First-principles data

CdZn₄S₂Se₃ (R3m), ε_biax = +1.2% in the (0001) plane / HSE06 hybrid DFT / strain normal to the (0001) plane: -0.809 %
HfZr3STe7 (P3m1), -0.8% biaxial strain in the (0001) plane / r2SCAN+D3(BJ) / strain normal to the (0001) plane: 0.408 %
Ru, ε_biax = +1.6% in the (0001) plane / r2SCAN meta-GGA / strain normal to the (0001) plane: -0.930 %
Hf₄AlC₂Se (P6̄m2), ε_biax = +0.75% in the (0001) plane / r2SCAN meta-GGA / strain normal to the (0001) plane: -0.420 %
K₂NaYCl₆ (R3̄), ε_biax = +1.5% in the (0001) plane / HSE06 hybrid DFT / strain normal to the (0001) plane: -1.423 %
CdGa₄Sb₄Se (R3m), ε_biax = -1.6% in the (0001) plane / HSE06 hybrid DFT / strain normal to the (0001) plane: 0.794 %
AlPO4 (P6422), -2% biaxial strain in the (0001) plane / r2SCAN meta-GGA / strain normal to the (0001) plane: 2.463 %
Ni3In2Bi (P6/mmm), +1.5% biaxial strain in the (0001) plane / r2SCAN meta-GGA / strain normal to the (0001) plane: -1.058 %
Ru₃PtAl₄ (R3̄m), ε_biax = -1.5% in the (0001) plane / r2SCAN meta-GGA / strain normal to the (0001) plane: 1.123 %
D019 WCo₃, ε_biax = +2.4% in the (0001) plane / DFT (PBEsol) / strain normal to the (0001) plane: -1.431 %
YLuN₂ (P3̄m1), ε_biax = +1.2% in the (0001) plane / HSE06 hybrid DFT / strain normal to the (0001) plane: -0.528 %
UReB₃ (P6₃/mmc), ε_biax = +3.6% in the (0001) plane / r2SCAN meta-GGA / strain normal to the (0001) plane: -1.493 %